DFT-HSE06 gives C₈H₁₂ClN₃O₃S in No. 4 a calculated least direct gap of 4.01 eV and a calculated band gap with spin-orbit coupling of 3.99 eV. r2SCAN+rVV10 predicts that LiRa2AlS4 in P21/m has an energy above hull of 0.0 meV/atom, a cohesive energy of 4.57 eV/atom, a density of 4.91 g/cm³ and a formation energy with spin-orbit coupling of -1.941 eV/atom.